Calculated properties

- Mo(110), with half a layer of O in threefold hollows (2×1), reaction HfCl4 → HfCl3* + Cl* (dissociative adsorption), 1.12 nm² cell: RPBE//r²SCAN+rVV10 (remark: not checked against measurements; other bonds change too) energy change on going from the separated reactants to the product -0.23 eV
- the reaction Al(C2H5)Cl2* → AlCl2* + C2H5* on Al/Sc-terminated Al3Sc(111): rev-vdW-DF2 (remark: this method puts whole depositions too far uphill) energy of reaction with all species adsorbed separately 0.21 eV
- the reaction CH3OH* → CH2OH* + H* on Si-terminated Mo5Si3(110): r²SCAN+rVV10//rev-vdW-DF2 (remark: not checked against measurements) energy of reaction with all species adsorbed separately -0.16 eV
- Al(111) with its terrace covered by 0.9 Cl per nm², etch step *AlCl + *Cl → AlCl2(g) (the Al is an adatom, and takes Cl from the terrace), 1.10 nm² cell: rev-vdW-DF2//r²SCAN+rVV10 (remark: not checked against measurements; the open-shell product is less sure) E_rxn to the isolated products 1.88 eV, E_des of the gaseous product 2.17 eV
- the reaction CH2CH* → C2H2* + H* on Ni/Si-terminated NiSi(010) (axes b < a < c): RPBE//rev-vdW-DF2 (remark: not checked against measurements) energy of reaction with all species adsorbed separately -0.04 eV
- reaction Ir(MeCp)(cod)* + O* → Ir(cyclo[C(CH2)CHCHCHCH])(cod)* + OH* on Ir(111), cod: 1,5-cyclooctadiene: r²SCAN+rVV10//rev-vdW-DF2 (remark: this method puts whole depositions too far uphill) energy of reaction with all species adsorbed separately -2.92 eV
- reaction of adsorbed RuCl2(CO)3 with adsorbed H to form adsorbed RuCl(CO)3 and adsorbed HCl on the Al-terminated (100) facet of RuAl: r²SCAN+rVV10//rev-vdW-DF2 (remark: this method puts whole depositions too far uphill) energy of reaction with all species adsorbed separately 1.03 eV
- H-terminated Si0.5Ge0.5(001)-(2×1) apart from the reaction site, pseudomorphically strained to Si (−2.0%), reaction Ge2H6(g) → GeH3* + GeH3* (dissociative adsorption) at the two atoms of one dimer (bare Ge and bare Ge), 2.36 nm² cell: HSE06-D3(BJ)//r²SCAN+rVV10 with a ωB97M-V cluster correction (remark: not checked against measurements; one random arrangement of the alloy; other bonds change too; the product isn't quite the equation's) energy change on going from the separated reactants to the product -0.86 eV
- fragmentation of adsorbed SiCl₂SiCl₃ into SiCl₃ and SiCl₂ adspecies on Si-terminated Mo₃Si(110): rev-vdW-DF2 (remark: not checked against measurements) energy of reaction with all species adsorbed separately -0.58 eV
- the reaction SiH2Cl* → SiHCl* + H* on Ru/Si-terminated CsCl-type RuSi(110): optB88-vdW//rev-vdW-DF2 (remark: not checked against measurements) energy of reaction with all species adsorbed separately 0.22 eV
- OH-covered Cu2O(100) (5.6 bridging OH per nm²), a model for native Cu oxide, reaction Hf(NMe2)4 → Hf(NMe2)3* + NMe2* (Hf(NMe2)4 = tetrakis(dimethylamido)hafnium) at a full inhibitor layer of acetic acid (bound by AcOH + OH* → C2H3O2* + H2O; 5.6 per nm²), 1.43 nm² cell: r²SCAN+rVV10 (remark: not checked against measurements; a surface atom is drawn up, over an unknown barrier; in the adsorbed product the ligand only bridges to the surface) adsorbed-product state energy with respect to the isolated reactants 0.77 eV
- reaction Mo(cyclo[CCHCHCHCHCH])(C6H6)* → Mo(C6H6)* + cyclo[CCHCHCHCHCH]* on Mo/N-terminated β-Mo2N(001): optB88-vdW//rev-vdW-DF2 (remark: this method puts whole depositions too far uphill) energy of reaction with all species adsorbed separately 0.67 eV
- bare copper(111), reaction SiH3(NSi2H6) → SiH3* + NSi2H6*, 0.88 nm² cell: rev-vdW-DF2//r²SCAN+rVV10 (remark: not checked against measurements) adsorbed-product state energy with respect to the isolated reactants -0.28 eV
- NH3(a) → NH2(a) + H(a) on RhAl(110)-Al/Rh: optB88-vdW//rev-vdW-DF2 (remark: not checked against measurements) energy of reaction with all species adsorbed separately -0.13 eV
- AlH(CH2CHCH2)(ads) → AlH(ads) + CH2CHCH2(ads) on mixed-terminated (Al/Ni) NiAl(110): RPBE//rev-vdW-DF2 (remark: this method puts whole depositions too far uphill) energy of reaction with all species adsorbed separately 0.63 eV
- bond scission of adsorbed CH3C(CH2)(CH3)NH2 that gives CH3C(CH)(CH3)NH2* and H* on rhodium (111): r²SCAN+rVV10//rev-vdW-DF2 (remark: not checked against measurements; the slab's lower magnetic state isn't used) energy of reaction with all species adsorbed separately -0.33 eV
- hydroxylated monoclinic HfO2(-111), with 2.3 terminal OH and 2.3 bridging OH per nm², reaction O-H* + SiMe2(NMe2)2 → O-SiMe2(NMe2)* + HNMe2 (first ligand exchange), 1.31 nm² cell: HSE06-D3(BJ)//r²SCAN+rVV10 (remark: not checked against measurements; other bonds change too) E_rxn (separated products vs. separated reactants) -1.41 eV, reaction energy from separated reactants to adsorbed products, before desorption -1.84 eV, product desorption energy 0.43 eV
- TiNF3* → TiF3* + N* on TiN(100) (N/Ti-terminated): optB88-vdW//rev-vdW-DF2 (remark: this method puts whole depositions too far uphill) energy of reaction with all species adsorbed separately 2.74 eV
- surface decomposition of MoOCl* to MoCl* + O* on the Si termination of tetragonal-phase MoSi2(112): RPBE//rev-vdW-DF2 (remark: this method puts whole depositions too far uphill) energy of reaction with all species adsorbed separately -0.03 eV
- reaction Ru(tmm)* + O* → Ru(CH2C(CH)CH2)* + OH* on Ru(0001), tmm: trimethylenemethane: optB88-vdW//rev-vdW-DF2 (remark: this method puts whole depositions too far uphill) energy of reaction with all species adsorbed separately 0.26 eV
- the reaction Al(CH3)2ClI* → Al(CH3)2Cl* + I* on Al-terminated θ-CuAl2(001): optB88-vdW//rev-vdW-DF2 (remark: this method puts whole depositions too far uphill) energy of reaction with all species adsorbed separately -0.05 eV
- otherwise H-covered (0001) surface of 4H-SiC, reaction SiCl3CH3(g) → SiCl2CH3* + Cl* (dissociative adsorption) at two neighbouring top atoms (bare Si and bare Si), 0.98 nm² cell: HSE06-D3(BJ)//r²SCAN+rVV10 (remark: not checked against measurements; its electronic state is in doubt) energy change on going from the separated reactants to the product -3.09 eV
- the reaction CH2NH2* → CH2* + NH2* on Si-terminated MnP-type RhSi(011) (axes b < a < c): r²SCAN+rVV10//rev-vdW-DF2 (remark: not checked against measurements) energy of reaction with all species adsorbed separately -0.48 eV
- surface reaction CHCHC(CHC)CHC_ads → CCHCCHC_ads + C2H2_ads over Ni(111): rev-vdW-DF2 (remark: not checked against measurements) energy of reaction with all species adsorbed separately -0.04 eV